Computed values

When barium zinc oxysulfide (BaZnOS) (#63) is calculated with r2SCAN+rVV10, the formation energy is -2.10 eV/atom.
We ran vdW-DF-cx on silver iodate (AgIO3) (#29) and found that its formation energy is -0.33 eV/atom. Experimentally, it has a formation enthalpy of -42.02 kcal/mol (298 K).
When C14 ScMn2 (#194) is calculated with PBEsol, the formation energy is -0.13 eV/atom.
When β-AgI (P63mc) is calculated with SCAN, the formation energy is -0.24 eV/atom. As measured, it has a formation enthalpy of -14.91 kcal/mol (iodargyrite, 298 K).
We ran optB86b-vdW on Cu3SbSe3 (Pnma) and found that its formation energy is -0.12 eV/atom. Experiment gives it a formation enthalpy of -164 kJ/mol (298 K, EMF).
When CsBi3Se5 (#62) is calculated with SCAN, the formation energy is -0.56 eV/atom.
We ran HSE06 on EuBiW2O9 (#62) and found that its formation energy is -2.19 eV/atom.
We ran PBE on WB4 (P63/mmc) and found that its formation energy is -0.24 eV/atom.